Bi$_2$O$_2$(SO$_4$) (#15), point defect F$_{\mathrm{O}}$, 8f (0.25, 0.47, 0.62), growth conditions giving the lowest defect formation energy by r2SCAN with HSE06 band edges → defect formation energy E^f for a mid-gap Fermi level -0.06 eV
GeIrSe (P21), Cl on Se's site, site 2a at 0.34 0.26 0.94 by r2SCAN with HSE06 band edges → (+/0) charge transition level above the VBM 0.74 eV, donor ionization energy (+/0) 0.61 eV, acceptor ionization energy (0/-) 0.87 eV, (0/-) charge transition level below the CBM 0.48 eV
scheelite-type CaMoO$_4$ (#88), point defect N$_{\mathrm{O}}$, in the growth limit that most favours this defect by r2SCAN with HSE06 band edges (remark: further charges may be stable) → E$_f$(q = +3, E$_F$ = E$_{VBM}$) -2.02 eV, E$_f$(q = +2, E$_F$ = E$_{VBM}$) -0.54 eV, E$_f$(q = +1, E$_F$ = E$_{VBM}$) 0.95 eV, E$_f$(q = 0, E$_F$ = E$_{VBM}$) 2.70 eV, E$_f$(q = -1, E$_F$ = E$_{VBM}$) 4.96 eV
Sr0.1Ca0.9WO4 (I41/a), random alloy by HSE → calculated bandgap 5.74 eV
Mg2ZnSe2S (Cmc21), F on S's site by HSE → (+/-) charge transition level above the VBM 2.75 eV, (+/-) charge transition level below the CBM 0.79 eV
PtS$_2$ (#166), point defect N$_{\mathrm{S}}$ by HSE → acceptor ionization energy (0/-) 1.41 eV, (0/-) charge transition level below the CBM 0.35 eV
InVO4 (Cmcm), In vacancy by r2SCAN with HSE06 band edges → no. of unpaired electrons for defect charge +2 1, no. of unpaired electrons for defect charge 0 1, no. of unpaired electrons for defect charge -1 0.00, no. of unpaired electrons for defect charge -2 1, no. of unpaired electrons for defect charge -3 0.00
beta-quartz-type AlPO$_4$, neutral point defect v$_{\mathrm{O}}$, μ_O at the O-rich limit by r²SCAN → energy of formation 5.27 eV
orthorhombic FeGaO$_3$(100), outermost layer 3 O, subsurface Fe$_2$Ga$_2$O$_3$ by r2SCAN+U → magnetic moment within the atomic spheres of the uppermost Fe atoms 3.70 Bohr magnetons
NiHfF6 (Fm-3m), (100) surface, ending in half a plane of F over NiHfF4 by r2SCAN+U → offset of the empty surface band minimum below the bulk CBM 0.98 eV, isotropic surface stress f (tensile positive) 0.8 N/m
NaCdAs (Pnma), As vacancy by HSE → (+/0) charge transition level above the VBM 0.23 eV, donor ionization energy (+/0) 0.00 eV
LaVO$_4$ (#14), point defect Mo$_{\mathrm{V}}$ by r2SCAN with HSE06 band edges → (+/0) charge transition level above the VBM 4.04 eV, donor ionization energy (+/0) 1.11 eV
HfOS(111) (#198), outermost layer 3 O, subsurface Hf, from the bulk band edges by HSE → E$_{vac}$ − E$_{CBM}$ 2.93 eV
CaLaTi2O6 (Pmn21) by r²SCAN → Ti magnetic moment 0.32 Bohr magnetons
Zn2Mo3O8 (P63mc), (10-10) surface, ending in 2 O over Zn2O2 by r2SCAN+U → surface energy σ 1.65 J/m²
clinopyroxene CaMgGe$_2$O$_6$(010), outermost layer 2 O, subsurface Ca, from the bulk band edges by r²SCAN → VBM depth below vacuum 7.67 eV